wurtzite GaN [P63mc], In on Ga's site next to Sn on Ga's site, charge +1 by r2SCAN (remark: such values missed their lab check, which had only other elements) -> Ga 2p binding-energy shift from the defect-free crystal in the initial-state approximation (average of 2 atoms 3.6 Å from the defect center) 0.45 eV, Ga 2p binding energy shift relative to defect-free bulk in the initial-state approximation (single atom 4.0 Å from the defect centre) 0.48 eV, Ga 2p binding energy shift relative to defect-free bulk in the initial-state approximation (single atom 4.2 Å from the defect centre) 0.26 eV, Ga 2p binding energy shift relative to defect-free bulk in the initial-state approximation (single atom 4.3 Å from the defect centre) 0.25 eV, Ga 2p binding-energy shift from the defect-free crystal in the initial-state approximation (average of 2 atoms 4.6 Å from the defect center) 0.24 eV, Ga 2p binding-energy shift from the defect-free crystal in the initial-state approximation (average of 2 atoms 4.7 Å from the defect center) 0.43 eV